DFT results

monoclinic NiFe<sub>2</sub>Se<sub>4</sub> [C2/m, no. 12], (110) facet, 9.9 Å thin film by r2SCAN+rVV10 (remark: doubtful) => density of states within about 0.2 eV of the Fermi level 0.421 states/eV per atom, spin polarisation near the Fermi level 41.27 %, largest spin moment on one atom 3.272 μB
tetragonal TiNb [P4/nmm, no. 129], (100) facet, 13.0 Å thin film by DFT (r2SCAN) => density of states within about 0.2 eV of the Fermi level 1.436 states/eV per atom
LaAg5Zn7 [C2], (100) surface, 9.1 Å film by hybrid DFT (HSE06) => density of states within about 0.2 eV of the Fermi level 0.305 states/eV per atom
monoclinic Nb<sub>2</sub>Al<sub>3</sub> [C2/m, no. 12], (100) facet, 10.4 Å thin film by MS1 => density of states within about 0.2 eV of the Fermi level 0.481 states/eV per atom
tetragonal Ni<sub>2</sub>ZrGe<sub>2</sub> [I4/mmm, no. 139], (100) facet, 3.8 Å thin film by DFT (r2SCAN) => density of states within about 0.2 eV of the Fermi level 0.686 states/eV per atom
cubic NbMo<sub>3</sub> [Fm-3m, no. 225] by DFT (LDA) => density of states within about 0.2 eV of the Fermi level 0.542 states/eV per atom, mean Fermi velocity 6.721 10⁵ m/s
CaAuZn<sub>2</sub>, (010)-cut slab, roughly 10 angstroms thick, using the ordered phase's crystallographic axes by DFT-PBEsol => density of states within about 0.2 eV of the Fermi level 0.570 states/eV per atom
tetragonal V<sub>3</sub>Fe<sub>2</sub> [P4/mmm, no. 123] by DFT-PBEsol => density of states within about 0.2 eV of the Fermi level 1.212 states/eV per atom, shear modulus (Hill average) 67.90 GPa, Young's modulus (Hill average) 185.6 GPa, elastic constant C11 315.5 GPa, elastic constant C12 206.3 GPa, elastic constant C13 177.8 GPa
hexagonal Nb<sub>2</sub>CoNi<sub>3</sub> [P6<sub>3</sub>/mmc, no. 194], (10-10) facet, 8.2 Å thin film by DFT-PBEsol => density of states within about 0.2 eV of the Fermi level 1.410 states/eV per atom, spin polarisation near the Fermi level -0.97 %, largest spin moment on one atom 0.307 μB
orthorhombic CrRh<sub>2</sub> [Cmcm, no. 63], (001) facet, 10.5 Å thin film by DFT (r2SCAN) => density of states within about 0.2 eV of the Fermi level 1.174 states/eV per atom
tetragonal CaMg<sub>4</sub>Pd<sub>2</sub> [P4<sub>2</sub>/mnm, no. 136], (001) facet, 11.0 Å thin film by r2SCAN+rVV10 => density of states within about 0.2 eV of the Fermi level 0.472 states/eV per atom
Ti6MoCo5 [Immm], (001) surface, 12.6 Å film by DFT-PBEsol => density of states within about 0.2 eV of the Fermi level 0.765 states/eV per atom, largest spin moment on one atom 0.000 μB
WNi2Cu [P4/mmm], (110) surface, 3.8 Å film by DFT (r2SCAN) => density of states within about 0.2 eV of the Fermi level 1.014 states/eV per atom
monoclinic Cr<sub>2</sub>Rh<sub>5</sub> [C2/c, no. 15], (001) facet, 16.9 Å thin film by DFT (r2SCAN) (remark: doubtful) => density of states within about 0.2 eV of the Fermi level 1.047 states/eV per atom, spin polarisation near the Fermi level 34.08 %, largest spin moment on one atom 3.429 μB
orthorhombic Mn<sub>6</sub>Ga<sub>5</sub>Al [Cmmm, no. 65], (010) facet, 5.7 Å thin film by DFT (r2SCAN) => density of states within about 0.2 eV of the Fermi level 0.509 states/eV per atom, largest spin moment on one atom 3.962 μB
tetragonal TaCo<sub>2</sub>Ni [I-4m2, no. 119], (100) facet, 9.0 Å thin film by vdW-DF-cx => density of states within about 0.2 eV of the Fermi level 1.252 states/eV per atom, spin polarisation near the Fermi level -36.38 %, largest spin moment on one atom 1.403 μB
orthorhombic Pd<sub>3</sub>Ag<sub>4</sub> [Immm, no. 71], (100) facet, 4.2 Å thin film by WC (remark: doubtful) => density of states within about 0.2 eV of the Fermi level 0.542 states/eV per atom
tetragonal VAu<sub>8</sub> [I4/mmm, no. 139] by DFT-PBEsol (remark: not the ground state) => density of states within about 0.2 eV of the Fermi level 0.777 states/eV per atom, spin polarisation near the Fermi level 41.50 %, largest spin moment on one atom 2.343 μB
Ti<sub>4</sub>In<sub>3</sub>, (0001)-cut slab, ~12 Å thick ({0001} of the parent hexagonal lattice), outermost In replaced by Zn by hybrid DFT (HSE06) => density of states within about 0.2 eV of the Fermi level 0.522 states/eV per atom
tetragonal ZrPd<sub>5</sub>In<sub>4</sub> [P4/mmm, no. 123] by HSE12s => density of states within about 0.2 eV of the Fermi level 0.301 states/eV per atom
MgIn<sub>8</sub>, (001)-cut slab, approximately 10 Å thick, with Ga on the outermost In sites by DFT (r2SCAN) (remark: doubtful) => density of states within about 0.2 eV of the Fermi level 0.271 states/eV per atom
tetragonal VPtGa [I4mm, no. 107], (110) facet, 9.8 Å thin film by r2SCAN+SOC => density of states within about 0.2 eV of the Fermi level 0.683 states/eV per atom
TiIrAu, (100)-cut slab, around 13 Å in thickness, indices relative to the ordered structure's axes, outermost Au exchanged for Pt by DFT-PBEsol (remark: doubtful) => density of states within about 0.2 eV of the Fermi level 0.810 states/eV per atom
HfTi2C [Cmmm] by DFT (r2SCAN) => density of states within about 0.2 eV of the Fermi level 0.714 states/eV per atom, mean Fermi velocity 3.104 10⁵ m/s